Calculated properties

[PBEsol] Mg7Au (Fm-3m), Ca_Mg center (next to 12 Mg), 1 in 56 (remark: doubtful): substitutional energy = 0.39 eV
[PBEsol] Cr5B2Ge (I4/mcm), neutral C interstitial, 32-atom cell, from the pure elements: ΔEf = 1.71 eV
[r2SCAN+D3(BJ)] HfPtSe3Te (Cm): DOS within ~0.4 eV of EF = 0.172 states/eV per atom
[PET-OMAD-S (machine-learned potential)] Sr2RhPtN (P4/mmm): enthalpy of formation = -0.56 eV/atom
[HSE06] W7Cr6 (R-3m), (10-11) facet, 4.1 Å film: computed band gap Eg = 0.00 eV
[r2SCAN] SrLaCuSe3 (P21/m), (010) facet, 4.1 Å film: ionization energy = 4.89 eV
[PBEsol] MnPt2Se6, Va_Se[0] center (next to 1 Mn and 2 Pt) in a sheet, 27-atom cell (remark: doubtful): conduction band minimum below the vacuum level = 5.03 eV
[N12] CuAlSTe (Cc), (010) facet, 11.9 Å film (remark: doubtful: it includes the strain energy of another functional's geometry): surface energy σ = 0.28 J/m2